Computed values

Q: What does PBEsol give for the W6Mo (110) surface (C2/m) (13.0 Å thick film)?
A: The mean nearest-neighbour (NN) spacing is 2.645 Å, the film thickness t from the outermost nuclear positions is 11.96 Å and the minimum interatomic distance is 2.524 Å.